Simulation summary

According to HSE06, substitutional Pt on the Al site (Pt$_\text{Al}$) in aluminum nitride (charge +1, spin 1, about C3v symmetry, nucleus: N with 3 Al at 1.94 Å and 1 Pt at 2.03 Å, 2.03 Å from the atom with the most spin) has a smallest-magnitude principal value of the ¹⁴N hyperfine tensor of 1.60 MHz, a ¹⁴N A-tensor eigenvalue of intermediate magnitude of 1.60 MHz, a largest-magnitude principal value of the ¹⁴N hyperfine tensor of -1.60 MHz and a core-polarization correction to the ¹⁴N Fermi-contact hyperfine coupling of -0.64 MHz.